Simulation summary

We ran DFT-LDA on orthorhombic AgCu2Sn (Pmm2, no. 25) and found that its electronic density of states near the Fermi level (within about 0.4 eV) is 0.268 states/eV per atom.

When rhombohedral CFY2 (R-3m, no. 166) is calculated with DFT (PBEsol), the electronic density of states near the Fermi level (within about 0.4 eV) is 0.372 states/eV per atom.

We ran r2SCAN+rVV10 on trigonal ordered VS0.5Se0.5Te (P3m1, no. 156) and found that its electronic density of states near the Fermi level (within about 0.4 eV) is 0.333 states/eV per atom, its spin polarization near the Fermi level is -7.62 % and its maximum local spin moment is 1.054 μ_B.

We ran LAK on Hf3CN (R32) and found that its electronic density of states near the Fermi level (within about 0.4 eV) is 0.513 states/eV per atom.